Computed values

| formula | symmetry | theory | remark | formation energy from the elements [eV atom⁻¹] |
|---|---|---|---|---|
| RuCoIrNiSi₈ | Pmm2 | RPBE | doubtful: it includes the strain energy of another functional's geometry | -0.4 |
| CuTlSn2P4 | I-4 | GGA-PBEsol | - | 0.0 |
| Y2MnAlO6 | P4/mmm | DFT-LDA | - | -3.2 |
| ZnSnO2 | P4mm | PBE+D3(BJ) | - | -1.1 |
| ordered TiSi₀.₅Ge₀.₅ | Immm | AM05 | - | -0.6 |
| GaAlNSb | Pmm2 | GGA-PBE | - | -0.1 |
| MoSi₂C₃ | P3m1 | GGA-PBEsol | doubtful: it includes the strain energy of another functional's geometry | 0.0 |
| PtCuAl2 | P4mm | PET-OMat-S (machine-learned potential) | - | -0.4 |
| In3PSb2 | Cmmm | GGA-PBE | doubtful: the cell's symmetry or starting geometry may have kept it from a lower structure | 0.1 |
| Sr4Pb3 | I-43d | PET-OMat-S (machine-learned potential) | - | -0.4 |
| LiLu₂ZnIn₂ | P-6m2 | PET-OMat-S (machine-learned potential) | - | -0.3 |
| CaGe2SiS5 | Cm | GGA-PBEsol | doubtful: it includes the strain energy of another functional's geometry | -0.7 |
| Ti₆GaAs | P-6m2 | GGA-PBEsol | - | -0.4 |
| AuBeSb | P6₃mc | PET-MAD-S 1.6 (machine-learned potential) | - | 0.1 |
| AlGa3SbP3 | R3m | GGA-PBE | - | -0.3 |
| HgPbSe₂ | P3m1 | PBE+D3 | - | -0.3 |
| In3GaSe2S2 | P3m1 | PET-MAD-S 1.6+D3(BJ) (machine-learned potential) | - | -0.7 |
| wurtzite beryllium selenide | - | GGA-PBE | - | -0.8 |
| TiCo₆Sn₃Si₃ | P3m1 | AM05 | doubtful: it includes the strain energy of another functional's geometry | -0.3 |
| Hf₂TiN₃ | I4/mmm | GGA-PBEsol | - | -1.9 |
| NbRhCo₂ | P4/mmm | r2SCAN meta-GGA | doubtful: it includes the strain energy of another functional's geometry | -0.2 |
| TiNbW₂S₄Se₄ | P-6m2 | GGA-PBE | doubtful: it includes the strain energy of another functional's geometry | -0.8 |
| ordered Na₀.₅Li₀.₅AsSe₂ | Cm | PET-OMat-S (machine-learned potential) | - | -0.5 |
| In4SbAs3 | P-43m | GGA-PBEsol | - | -0.2 |